crystal & symmetry & system & theory & remark & result \\
\hline
indium(III) arsenide & F$\bar{4}$3m & Sn_In at the (111) CTB, ortho-twin, in the +1 charge state & PBEsol on r²SCAN geometries & not checked against measurements & dopant segregation energy at the site closest to the fault plane, taken from the side of the polar fault with the lower dopant energy, negative values meaning segregation is favored 0.007 eV; minimum segregation energy over sites near the planar fault, for the side of the polar fault on which the defect has the lower energy, negative if bound to the fault -0.003 eV \\
gallium(III) nitride & P6$_3$mc & Sb_Ga at the (0001) I1 stacking fault, charge state 0 & r²SCAN & not checked against measurements; a lower structure may be missing & segregation energy at the site closest to the fault plane (negative = bound) -0.076 eV; Δγ per 1% of sites (dilute random solution estimate) -1.0 mJ/m² \\
O in place of one N atom 2.1 Å below the TiN(100) surface & - & - & rev-vdW-DF2 & this method missed its lab check on pure metals; run without spin, though it may be magnetic; reference state: run without spin, though it may be magnetic & impurity segregation energy, E(this site) − E(same site type 4.3 Å deep) 0.38 eV \\
copper & Fm$\bar{3}$m & Cu-site Au at the energy barrier top for 1/6[11$\bar{2}$] shear on (111) & RPBE on r²SCAN geometries & not checked against measurements & segregation energy at the site closest to the fault plane (negative = bound) -0.054 eV \\
gallium(III) arsenide & F$\bar{4}$3m & substitutional O on the As site at the (111) intrinsic stacking fault, charge state +1 & HSE06 on r²SCAN geometries (VASP) & not checked against measurements; uncertain by about 0.005 eV from the potential step across the fault & dopant segregation energy at the site closest to the fault plane, taken from the side of the polar fault with the lower dopant energy, negative values meaning segregation is favored -0.038 eV; minimum segregation energy over sites near the planar fault, for the side of the polar fault on which the defect has the lower energy, negative if bound to the fault -0.040 eV \\
W & Im-3m & Ru on W's site at the top of the slip by 1/2[1-11] on (110) & PBEsol on r²SCAN geometries & not checked against measurements & segregation energy at the site closest to the fault plane (negative = bound) -0.725 eV \\
aluminum nitride & P6$_3$mc & (0001) intrinsic stacking fault of type I1 with an He interstitial, charge state 0 & PBEsol on r²SCAN geometries & not checked against measurements & segregation energy at the lowest-energy site in the fault (negative = bound) 0.329 eV; segregation energy at the lowest-energy site near the fault (negative = bound) -0.003 eV \\
ruthenium metal & P6$_3$/mmc & Sb solute atom at an Ru lattice site near the I2 SF on (0001) & PBEsol on r²SCAN geometries & not checked against measurements; the reference site may not be converged & segregation energy at the site closest to the fault plane (negative = bound) -0.807 eV \\
NiAl & Pm-3m & Mg on Al's site at the antiphase boundary on (112), with a shift of 1/2[11-1] & PBEsol on r²SCAN geometries & not checked against measurements & segregation energy at the site closest to the fault plane (negative = bound) -0.149 eV \\
InN & P63mc & Si on N's site at the I2 stacking fault on (0001), charge -1 & r²SCAN & not checked against measurements & dopant segregation energy at the site closest to the fault plane, taken from the side of the polar fault with the lower dopant energy, negative values meaning segregation is favored -0.089 eV \\
As_Nb in NbSi$_2$(10$\bar{1}$2) (Si-terminated, site depth 3.3 Å) & - & - & r²SCAN+rVV10 on rescaled rev-vdW-DF2 geometries & the same calculation in rev-vdW-DF2 missed its lab check on pure metals; metastable, as a structure with a displaced host atom lies lower; reference state: metastable, as a structure with a displaced host atom lies lower & impurity segregation energy, E(this site) − E(same site type 4.1 Å deep) -0.32 eV \\
metallic rhodium & Fm$\bar{3}$m & substitutional Te on the Rh site at the (111) intrinsic stacking fault & PBEsol on r²SCAN geometries & not checked against measurements & segregation energy at the site closest to the fault plane (negative = bound) -0.093 eV \\
carbon & Fd$\bar{3}$m & Sc_C at the (111) CTB, charge state -1 & PBEsol on r²SCAN geometries & not checked against measurements & segregation energy at the site closest to the fault plane (negative = bound) -0.138 eV; segregation energy at the lowest-energy site near the fault (negative = bound) -0.742 eV \\
hafnium substituted for one silicon atom 1.4 Å beneath the silicon-terminated (011) surface of RhSi with the MnP-type structure & - & b < a < c setting & RPBE on rescaled rev-vdW-DF2 geometries & the same calculation in rev-vdW-DF2 missed its lab check on pure metals; a whole plane shifted sideways, so it may depend on the slab's size; reference state: a whole plane shifted sideways, so it may depend on the slab's size & impurity segregation energy, E(this site) − E(same site type 4.2 Å deep) -0.09 eV \\
BN & F-43m & Zn on B's site at the coherent twin boundary on (111), a rotation twin, charge -1 & HSE06 on r²SCAN geometries & not checked against measurements & dopant segregation energy at the site closest to the fault plane, taken from the side of the polar fault with the lower dopant energy, negative values meaning segregation is favored -0.148 eV \\
silicon carbide & P6$_3$mc & S_C at a single Shockley stacking fault (1SSF) of type (4,2) on (0001), 6H, Zhdanov sequence towards the Si face, q = 0 & HSE06 on r²SCAN geometries & not checked against measurements; the cell has little or no gap; the charge may not stay on the guest; a lower structure may be missing & segregation energy at the site closest to the fault plane (negative = bound) -0.138 eV; segregation energy at the lowest-energy site near the fault (negative = bound) -0.482 eV \\
titanium & P6$_3$/mmc & B on an interstitial site at the deformation-type I2 stacking fault on (0001) & PBEsol on r²SCAN geometries & not checked against measurements; the reference site may not be converged & segregation energy at the lowest-energy site in the fault (negative = bound) -0.426 eV \\
ZrN & Fm-3m & N vacancy at the coherent twin boundary through the cations on (111) & RPBE on r²SCAN geometries & not checked against measurements; the reference site may not be converged & segregation energy at the site closest to the fault plane (negative = bound) -0.007 eV \\
ZnSe & F-43m & Br on Se's site at the intrinsic stacking fault on (111), charge +1 & HSE06 on r²SCAN geometries & not checked against measurements & dopant segregation energy at the site closest to the fault plane, taken from the side of the polar fault with the lower dopant energy, negative values meaning segregation is favored -0.005 eV; minimum segregation energy over sites near the planar fault, for the side of the polar fault on which the defect has the lower energy, negative if bound to the fault -0.011 eV \\
rhodium aluminide & Pm$\bar{3}$m & titanium on an aluminum site at an antiphase domain boundary lying on (110), 1/2[1$\bar{1}$1] translation, with the structure then moved off ideal parallel to the fault plane & RPBE on r²SCAN geometries & not checked against measurements & segregation energy at the site closest to the fault plane (negative = bound) -0.300 eV \\
gallium(III) phosphide & F$\bar{4}$3m & antimony on a gallium site at an antiphase domain boundary lying on (110), after in-plane rigid-body translation from the ideal configuration, in the 0 charge state & r²SCAN (VASP) & not checked against measurements; the reference site may not be converged & segregation energy at the site closest to the fault plane (negative = bound) -0.731 eV \\
Al-terminated RuAl(100) slab with one Ru atom substituted for Al in its uppermost atomic plane & - & - & RPBE on rescaled rev-vdW-DF2 geometries & the same calculation in rev-vdW-DF2 missed its lab check on pure metals; magnetic, but relaxed without spin; reference state: magnetic, but relaxed without spin & impurity segregation energy, E(this site) − E(same site type 5.8 Å deep) 0.42 eV \\
indium(III) antimonide & F$\bar{4}$3m & substitutional Mn on the In site at the (111) intrinsic stacking fault, charge state -1 & PBEsol on r²SCAN geometries & not checked against measurements & dopant segregation energy at the site closest to the fault plane, taken from the side of the polar fault with the lower dopant energy, negative values meaning segregation is favored 0.006 eV; minimum segregation energy over sites near the planar fault, for the side of the polar fault on which the defect has the lower energy, negative if bound to the fault -0.006 eV \\
elemental silver & Fm$\bar{3}$m & interstitial carbon at an intrinsic stacking fault on the (111) plane & PBEsol on rescaled r²SCAN geometries (VASP) & not checked against measurements & segregation energy at the lowest-energy site in the fault (negative = bound) -0.206 eV \\
aluminum & Fm$\bar{3}$m & Al-site Ir at the energy barrier top for 1/6[11$\bar{2}$] shear on (111) & RPBE on r²SCAN geometries & not checked against measurements & segregation energy at the site closest to the fault plane (negative = bound) 0.047 eV; segregation energy at the lowest-energy site near the fault (negative = bound) -0.055 eV \\
iridium & Fm$\bar{3}$m & Co_Ir at the (111) CTB & PBEsol on r²SCAN geometries & not checked against measurements; this method finds another magnetic state & segregation energy at the site closest to the fault plane (negative = bound) -0.121 eV \\
CdTe & F-43m & F on Te's site at the intrinsic stacking fault on (111), charge +1 & r²SCAN & not checked against measurements & dopant segregation energy at the site closest to the fault plane, taken from the side of the polar fault with the lower dopant energy, negative values meaning segregation is favored -0.013 eV; minimum segregation energy over sites near the planar fault, for the side of the polar fault on which the defect has the lower energy, negative if bound to the fault -0.018 eV \\
silicon & Fd$\bar{3}$m & interstitial oxygen at an extrinsic stacking fault (ESF) on the (111) plane, charge state 0 & r²SCAN (VASP) & not checked against measurements & energy of segregation to the preferred site within or next to the fault (negative when segregation is favored) -0.030 eV \\
Ru in place of one Si atom in the top plane of the Co/Si-terminated CoSi(100) surface & - & - & BEEF-vdW on rescaled rev-vdW-DF2 geometries & the same calculation in rev-vdW-DF2 missed its lab check on pure metals & impurity segregation energy, E(this site) − E(same site type 4.4 Å deep) -0.59 eV \\
tantalum disilicide & P6$_2$22 & Sb replacing Si at a stacking fault with (0001) fault plane, fault vector 1/6[2$\bar{1}$$\bar{1}$0] & r²SCAN & not checked against measurements & segregation energy at the site closest to the fault plane (negative = bound) -0.221 eV; segregation energy at the lowest-energy site near the fault (negative = bound) -0.530 eV; Δγ per 1% of sites (dilute random solution estimate) -4.6 mJ/m² \\
indium(III) phosphide & F$\bar{4}$3m & antimony on a phosphorus site at an antiphase domain boundary lying on (110), after in-plane rigid-body translation from the ideal configuration, in the 0 charge state & r²SCAN & not checked against measurements; the reference site may not be converged & segregation energy at the site closest to the fault plane (negative = bound) -0.186 eV \\
cadmium(II) sulfide & P6$_3$mc & Sc solute atom at an Cd lattice site near the I2 SF on (0001), charge state +1 & r²SCAN & not checked against measurements & dopant segregation energy at the site closest to the fault plane, taken from the side of the polar fault with the lower dopant energy, negative values meaning segregation is favored 0.066 eV; minimum segregation energy over sites near the planar fault, for the side of the polar fault on which the defect has the lower energy, negative if bound to the fault 0.022 eV \\